Calculated properties

Σ17 (223) twin boundary in B20 CoSi by PBEsol + Landauer transport (remark: the same calculation in r2SCAN missed its lab check on pure metals' clean boundaries; a lower structure may exist; sensitive to the cell, as the crystal has few channels; its magnetic state is unsure) -> area-normalized resistance 17.7 fΩ m², mean electron reflectance 57.7 %, conductance per area from the Landauer formula 0.03249 ×10¹⁵ S/m²
bare W(110) slab, surface W atom (bonded to 10 W, and to O of the adsorbate; 0.1 Å above the adsorbate-free surface's top heavy atom) beside intact adsorbed RuCpEt(CO)2, coverage 0.88 per nm² by RPBE ΔSCF on r2SCAN+rVV10 geometries (remark: its lab check passed, but had no case like this) -> E$_B$(W 4f7/2) (E$_F$ = 0, calibrated to one experimental line) 31.41 eV, W 4f7/2 core-level shift with respect to the substrate line 0.02 eV
fluorinated hexagonal (wurtzite) ZnO(10$\bar{1}$0) with a surface F density of 11.9 nm⁻², surface F atom (bonded to 2 Zn, and to In of the adsorbate; 0.1 Å below the adsorbate-free surface's top heavy atom) beside reacted InMe3 (split into C2H6In (on F and O) and CH3 (on Zn)), coverage 0.75 per nm² by r2SCAN on r2SCAN+rVV10 geometries (remark: the surface is metastable, as it has a lower form; other products may be lower) -> ground-state q$_{Bader}$(F) -0.79 e, Bader charge on F in the core-hole state, including the charge of the hole -0.04 e
Ir(100) with adsorbed IrO$_2$ by rev-vdW-DF2 -> zero-point energy change on adsorption (ΔZPE) 0.04 eV, Bader charge on the adsorbate (net) -0.76 e, Δφ on adsorption at 1.19 nm² per adsorbate 0.05 eV, top harmonic vibrational frequency of the adsorbed species 668 cm^-1